Calculated properties

[revTPSS] KLaS₂ (R-3m), +3% uniaxial strain along [1-100]: energy relative to the unstrained structure = 5.363 meV atom⁻¹, σ_uniaxial (tensile > 0) = 2.010 GPa
[G0W0+BSE] SiO₂ (C2), -2.4% biaxial strain in the (010) plane, other dimensions held: binding energy of the first direct exciton = 1.305 eV, real part of the complex refractive index at 589 nm with excitonic effects = 1.481; vs expt.: unstrained SiO2 (tridymite): refractive index 1.47 (average); unstrained SiO2 (α-quartz, P3121): exciton binding energy 0.6 eV (single crystal, approximate, absorption edge minus first exciton peak)
[HSE06+D3] GeH₃Cl (Cmc2₁), at 1.5 GPa: minimum optical phonon frequency ω_min at the Γ point (imaginary modes negative) = 59.42 cm-1
[PET-OMat-S (machine-learned potential)] ScRh2Ni (P4/mmm): formation energy = -0.53 eV atom⁻¹
[r²SCAN+D3(BJ)] HgGaSeI (P3m1): highest phonon frequency at q = 0 for the cell used in the calculation = 265.5 cm-1
[hybrid DFT (HSE06)] AuCoS2 (R-3m): volume per atom = 16.9 Å3/atom
[DFT (PBEsol)] BaGaPO (P3m1): stiffness matrix element C13 = 45.30 GPa, stiffness matrix element C33 = 95.95 GPa, stiffness matrix element C44 = 33.32 GPa, Poisson's ratio (Hill) = 0.298, speed of sound (longitudinal, polycrystalline) = 4.696 km/s, aggregate shear-wave velocity VS = 2.517 km/s
[hybrid DFT (HSE06)] BaRuAs (P4/nmm), -2% biaxial strain in the (001) plane: near-Fermi-level density of states (DOS, window half-width ≈ 0.2 eV) = 0.480 states/eV per atom, energy relative to the unstrained structure = 9.878 meV atom⁻¹, average of the two in-plane principal stresses (tension taken as positive) = -2.849 GPa
[r²SCAN+rVV10] AgZn2InS4 (I-42m): volume per atom = 21.6 Å3/atom
[SG4] TaNbFe (Imma): near-Fermi-level density of states (DOS, window half-width ≈ 0.2 eV) = 1.107 states/eV per atom
[DFT (PBEsol)] Zr₂Ta₂CoIrSi₄ (C222): mean bond length at the Ir site for 8-fold coordination = 2.641 Å
[rVV10] Sc₂SnSi₃O₁₁ (P1) (remark: without LO-TO splitting): highest-frequency Γ mode without LO–TO splitting = 1018 cm-1
[RPA@PBEsol] VRh (Pm-3m) (remark: doubtful: it includes the strain energy of another functional's geometry): formation energy = -0.25 eV atom⁻¹
[DFT (r2SCAN)] Ni₃InSn₂ (P6/mmm), +3% biaxial strain in the (0001) plane, other dimensions held (remark: without LO-TO splitting): highest-frequency Γ mode without LO–TO splitting = 229 cm-1
[DFT (PBEsol)] HfV₂Al₄ (I4/mmm), on the lattice of HfV2Ga4: minimum optical phonon frequency ω_min at the Γ point (imaginary modes negative) = 118.5 cm-1
[DFT (PBEsol)] TiMnAl₂ (P4/mmm): volume per atom = 14.2 Å3/atom
[DFT (r2SCAN)] Nb₈AsP₇ (Cmm2), +0.8% biaxial strain in the (010) plane: largest P–ligand distance in the first coordination shell = 2.574 Å, ε⊥ (normal to the (010) plane) = -0.642 %
[PET-OMat-S (machine-learned potential)] Ni₂CuPb (I4/mmm): minimum optical phonon frequency ω_min at the Γ point (imaginary modes negative) = 111.1 cm-1
[hybrid DFT (HSE06)] SrCd2AgZn (Fmm2): volume per atom = 24.9 Å3/atom
[WC] TiRh₂Zn (Fm-3m): formation energy = -0.80 eV atom⁻¹
[DFT (r2SCAN)] PbSn₂ZnSeS₃ (Cm): average electron effective mass = 0.30 m0
[DFT (PBEsol)] InAl₄P₅ (R3m) (remark: without LO-TO splitting): highest-frequency Γ mode without LO–TO splitting = 465 cm-1
[r²SCAN+D3(BJ)] PdAgCu (P3m1): volume per atom = 14.3 Å3/atom
[SCAN] WAlO₄ (Cmmm): near-Fermi-level density of states (DOS, window half-width ≈ 0.2 eV) = 0.145 states/eV per atom
[DFT (PBEsol)] Mg2AgGaS4 (I-42m) (remark: without LO-TO splitting): highest-frequency Γ mode without LO–TO splitting = 352 cm-1
[DFT (PBEsol)] LaSe₂ (Immm), +1.5% biaxial strain in the (010) plane (remark: without LO-TO splitting): highest-frequency Γ mode without LO–TO splitting = 277 cm-1
[DFT (PBEsol)] Mg₂STe (R3m), +1.5% biaxial strain in the (0001) plane (remark: without LO-TO splitting): highest-frequency Γ mode without LO–TO splitting = 341 cm-1
[DFT (r2SCAN)] Ga₃AlNSb₃ (Cm): formation energy = -0.11 eV atom⁻¹
[TASK] SnSi₂Ge₂ (Cm): harmonic average of the effective mass of holes over crystal directions = 0.135 m0
[DFT (r2SCAN)] Mg₃Hg₃Zn₂O₈ (P4mm), on the lattice of Mg3Cd3Zn2O8: average nearest-neighbor distance = 2.054 Å, avg. NN distance at the Hg site (6 neighbors) = 2.324 Å
[hybrid DFT (HSE06)] GeSnS₂Se₂ (Pm): calculated bandgap = 1.02 eV
[DFT (r2SCAN)] Si₂GeSn (R-3m): minimum optical phonon frequency ω_min at the Γ point (imaginary modes negative) = 55.23 cm-1